* clean W(110) surface, reaction HfCl4 → HfCl3* + Cl* at a full inhibitor layer of acetic acid (bound by AcOH → C2H3O2* + ½ H2; 7.4 per nm²), 1.48 nm² cell: r2SCAN+rVV10 (remark: not checked against measurements; from a constrained structure, not a true saddle; the inhibitors move aside, over an unknown barrier; the top may be a constrained point on the way into the layer) transition-state energy (relative to the separated reactants) 0.62 eV, activation barrier (from the adsorbed state) 1.65 eV, shift of the transition-state energy by the inhibitor (inhibited less uninhibited surface, each at its best site) 3.64 eV
* hydrogenated amorphous silicon carbonitride (SiCN:H) with 39% H (modelled as Si36N22C28H54), reaction Si-C + H2 → Si-H + H-C of one molecule with one Si-C bond, at one 1.92 Å bond picked as typical, with the attacked Si bonded to 2 N and 2 C, and the leaving C to 4 Si at angles of 98°, 106° and 108° to the bond: r2SCAN on r2SCAN+rVV10 geometries (remark: barely checked against measurements; the glass is a bond-switching model; other bonds change too; probably about 0.2 eV too low, to judge by coupled cluster on molecules) transition-state energy (relative to the free gas and the empty glass) 3.49 eV, activation barrier (from the molecule's lowest state beside the bond) 3.52 eV
* OH-terminated amorphous SiO2 (4.1 OH nm⁻²), reaction [C2H3O2]* + RuCp2 → C5H5* + [C2H3O2]Ru(C5H5) (RuCp2 = bis(cyclopentadienyl)ruthenium) at a full inhibitor layer of acetic acid (bound by AcOH + OH* → C2H3O2* + H2O; 3.4 per nm²), less one molecule per cell,, 1.45 nm² cell: optB88-vdW//r2SCAN+rVV10 (remark: not checked against measurements; from a constrained structure, not a true saddle; one patch of a glass that a learned potential made; the slab has a lower form) transition-state energy (relative to the separated reactants) 1.94 eV, activation barrier (from the adsorbed state) 2.77 eV
* amorphous HfO2 with 6.7 OH per nm², reaction O-H* + Hf(OtBu)4 → O-Hf(OtBu)3* + tBuOH (Hf(OtBu)4 = tetrakis(tert-butoxo)hafnium) at a full inhibitor layer of butanethiol (bound by BuSH + OH* → C4H9S* + H2O; 3.3 per nm²), 1.19 nm² cell: rev-vdW-DF2//r2SCAN+rVV10 (remark: not checked against measurements; a surface atom is drawn up, over an unknown barrier; an unconfirmed saddle; one patch of a glass that a learned potential made) transition-state energy (relative to the separated reactants) 0.83 eV, shift of the transition-state energy by the inhibitor (inhibited less uninhibited surface, each at its best site) 2.33 eV
* OH-terminated amorphous Al2O3 (7.2 OH nm⁻²), reaction W(CO)6 → W(CO)5* + CO at a full inhibitor layer of aniline (bound by aniline + OH* → C6H6N* + H2O; 4.5 per nm²), 1.11 nm² cell: optB88-vdW//r2SCAN+rVV10 (remark: not checked against measurements; from a constrained structure, not a true saddle; one patch of a glass that a learned potential made; the slab has a lower form) transition-state energy (relative to the separated reactants) 6.82 eV, activation barrier (from the adsorbed state) 7.30 eV, shift of the transition-state energy by the inhibitor (inhibited less uninhibited surface, each at its best site) 6.43 eV
* OH-terminated amorphous TiO2 (4.1 OH nm⁻²), reaction [C6H6N]* + TiCl4 → Cl* + [C6H6N]TiCl3 at a full inhibitor layer of aniline (bound by aniline + OH* → C6H6N* + H2O; 2.7 per nm²), less one molecule per cell,, 1.46 nm² cell: optB88-vdW//r2SCAN+rVV10 (remark: not checked against measurements; from a constrained structure, not a true saddle; one patch of a glass that a learned potential made; the products lie above the transition state) transition-state energy (relative to the separated reactants) -0.87 eV
* pristine TiN(100), reaction Ru(chd)(CO)3 → C9H7O3Ru* + H* (by C-H scission, on the surface's metal atoms; Ru(chd)(CO)3 = tricarbonyl(1,3-cyclohexadiene)ruthenium) at a full inhibitor layer of butylphosphonic acid (bound by BuPO3H2 → PC4H10O3* + ½ H2; 5.6 per nm²), less one molecule per cell,, 1.78 nm² cell: r2SCAN+rVV10 (remark: not checked against measurements; from a constrained structure, not a true saddle) transition-state energy (relative to the separated reactants) 3.05 eV, activation barrier (from the adsorbed state) 3.64 eV, shift of the transition-state energy by the inhibitor (inhibited less uninhibited surface, each at its best site) 3.40 eV
* a-Si3N4 slab terminated by NH2 (4.3 nm⁻²) and NH (4.3 nm⁻²), reaction Ru(tmm)(CO)3 → Ru(tmm)(CO)2* + CO (Ru(tmm)(CO)3 = tricarbonyl(trimethylenemethane)ruthenium) at a full inhibitor layer of trichloro(propyl)silane (bound by Si(nPr)Cl3 + H* → SiC3H7Cl2* + HCl; 2.6 per nm²), less one molecule per cell,, 1.16 nm² cell: rev-vdW-DF2//r2SCAN+rVV10 (remark: not checked against measurements; an unconfirmed saddle; its edge-sharing tetrahedra may be unusually reactive; one patch of a glass that a learned potential made; the slab has a lower form) transition-state energy (relative to the separated reactants) 1.61 eV, activation barrier (from the adsorbed state) 2.04 eV, shift of the transition-state energy by the inhibitor (inhibited less uninhibited surface, each at its best site) 0.62 eV
* amorphous Si40C44H60 (SiC:H, [H] = 42 at.%), reaction Si-C + H2 → Si-H + H-C of one molecule with one Si-C bond, mean over 3 typical bonds: PBE0-D3(BJ) on r2SCAN+rVV10 geometries (remark: barely checked against measurements; the glass is a bond-switching model; probably about 0.2 eV too low, to judge by coupled cluster on molecules) transition-state energy (relative to the free gas and the empty glass) 2.80 eV, activation barrier (from the molecule's lowest state beside the bond) 2.82 eV
* bare Ru(0001), reaction RuCpEt(CO)2 → C9H9O2Ru* + H* (by C-H scission; RuCpEt(CO)2 = dicarbonyl(cyclopentadienyl)(ethyl)ruthenium) at a full inhibitor layer of acetic acid (bound by AcOH → C2H3O2* + ½ H2; 7.6 per nm²), less one molecule per cell,, 1.57 nm² cell: optB88-vdW//r2SCAN+rVV10 (remark: not checked against measurements) transition-state energy (relative to the separated reactants) 0.69 eV, activation barrier (from the adsorbed state) 1.33 eV, shift of the transition-state energy by the inhibitor (inhibited less uninhibited surface, each at its best site) 2.92 eV
* clean Co(0001) surface, reaction MoCp2H2 → C10H11Mo* + H* (by C-H scission; MoCp2H2 = bis(cyclopentadienyl)dihydridomolybdenum), 0.84 nm² cell: rev-vdW-DF2//r2SCAN+rVV10 (remark: r2SCAN+rVV10 missed its lab check on barriers; a higher saddle may lie on the way) transition-state energy (relative to the separated reactants) -1.63 eV
* hydroxylated ZrO2(-111) in the monoclinic phase, with 4.5 bridging OH/nm², reaction O-[C5H13O2Si]* + Ru(EtCp)2 → O-Ru(EtCp)* + [C5H13O2Si]EtCp* (Ru(EtCp)2 = bis(ethylcyclopentadienyl)ruthenium) at a full inhibitor layer of trimethoxy(propyl)silane (bound by Si(nPr)(OMe)3 + H* → SiC5H13O2* + CH4O; 2.3 per nm²), less one molecule per cell,, 1.33 nm² cell: ωB97M-V//r2SCAN+rVV10 (remark: not checked against measurements) transition-state energy (relative to the separated reactants) 2.90 eV, activation barrier (from the adsorbed state) 4.29 eV, reaction energy (from the separated reactants to the adsorbed products) 2.81 eV
* disordered RuO2 layer on Ru(0001), with 3.8 OH per nm² (a model of ruthenium's native oxide), reaction O-H* + Ru(tmm)(CO)3 → O-Ru(CO)3(tmm·H)* (Ru(tmm)(CO)3 = tricarbonyl(trimethylenemethane)ruthenium) at a full inhibitor layer of (dimethylamino)trimethylsilane (bound by SiMe3(NMe2) + H* → SiC3H9* + C2H7N; 2.5 per nm²), less one molecule per cell,, 1.57 nm² cell: r2SCAN+rVV10 (remark: not checked against measurements; one patch of a glass that a learned potential made; other bonds change too) transition-state energy (relative to the separated reactants) 0.57 eV, activation barrier (from the adsorbed state) 1.28 eV, shift of the transition-state energy by the inhibitor (inhibited less uninhibited surface, each at its best site) 0.66 eV, reaction energy (from the separated reactants to the adsorbed products) -0.31 eV
* OH-terminated amorphous InGaZnO4 (6.9 OH nm⁻²), reaction O-H* + HfCl4 → O-HfCl3* + HCl at a full inhibitor layer of butanethiol (bound by BuSH + OH* → C4H9S* + H2O; 5.2 per nm²), 1.16 nm² cell: rev-vdW-DF2//r2SCAN+rVV10 (remark: not checked against measurements; a higher saddle may lie on the way; from a constrained structure, not a true saddle; one patch of a glass that a learned potential made; the slab has a lower form; the true top may be higher) transition-state energy (relative to the separated reactants) 0.84 eV, activation barrier (from the adsorbed state) 1.03 eV, shift of the transition-state energy by the inhibitor (inhibited less uninhibited surface, each at its best site) 2.28 eV
* clean Cu(111) surface, reaction [C2H3O2]* + HfI4 → I* + [C2H3O2]HfI3* at a full inhibitor layer of acetic acid (bound by AcOH → C2H3O2* + ½ H2; 6.7 per nm²), less one molecule per cell,, 1.48 nm² cell: r2SCAN+rVV10 (remark: not checked against measurements; the top may be a constrained point on the way into the layer) transition-state energy (relative to the separated reactants) -0.18 eV
* Ta2O5 glass, reaction Ta-O + H2O → Ta-OH + H-O of one molecule with one Ta-O bond, at one 1.81 Å bond picked as typical, with the attacked Ta bonded to 5 O, and the leaving O to 2 Ta at an angle of 141° to the bond: r2SCAN on r2SCAN+rVV10 geometries (remark: barely checked against measurements; a learned potential made the glass; probably about 0.2 eV too low, to judge by coupled cluster on molecules; the search is unsure in glasses with a metal; the attacked bond doesn't fully break) transition-state energy (relative to the free gas and the empty glass) 1.20 eV
* amorphous MoO3 with 4.1 OH/nm² (model of the native oxide on Mo), reaction O-H* + Hf(MeCp)2Me(OMe) → O-Hf(MeCp)2(OMe)* + CH4 (Hf(MeCp)2Me(OMe) = methoxo(methyl)bis(methylcyclopentadienyl)hafnium), 1.46 nm² cell: optB88-vdW//r2SCAN+rVV10 (remark: r2SCAN+rVV10 missed its lab check on barriers; from a constrained structure, not a true saddle; one patch of a glass that a learned potential made) transition-state energy (relative to the separated reactants) -0.57 eV
* clean Pt(111) surface, reaction Ru(tmm)(CO)3 → Ru(tmm)(CO)2* + CO* (Ru(tmm)(CO)3 = tricarbonyl(trimethylenemethane)ruthenium) at a full inhibitor layer of bis(dimethylamino)dimethylsilane (bound by SiMe2(NMe2)2 → SiC6H17N2* + ½ H2; 1.2 per nm²), 1.67 nm² cell: r2SCAN+rVV10 (remark: not checked against measurements) transition-state energy (relative to the separated reactants) -2.27 eV, activation barrier (from the adsorbed state) 0.01 eV, shift of the transition-state energy by the inhibitor (inhibited less uninhibited surface, each at its best site) 1.43 eV, reaction energy (from the separated reactants to the adsorbed products) -3.18 eV